hydroxylated monoclinic ZrO2(-111), with 4.5 bridging OH per nm², N atom (bonded to 2 C and Si; accepting an H bond from O) of intact adsorbed SiH2(NEt2)2, coverage 0.75 per nm² / r²SCAN ΔSCF on r²SCAN+rVV10 geometries (remark: not checked against measurements; a bond of the surface opens) / shift in N 1s binding energy relative to N bonded to 2 C and Si in the gas-phase SiH2(NEt2)2 molecule -0.67 eV / initial-state part of the N 1s shift (relative to N bonded to 2 C and Si in gaseous SiH2(NEt2)2) 0.64 eV / final-state (screening) part of the N 1s shift (relative to N bonded to 2 C and Si in gaseous SiH2(NEt2)2) -1.31 eV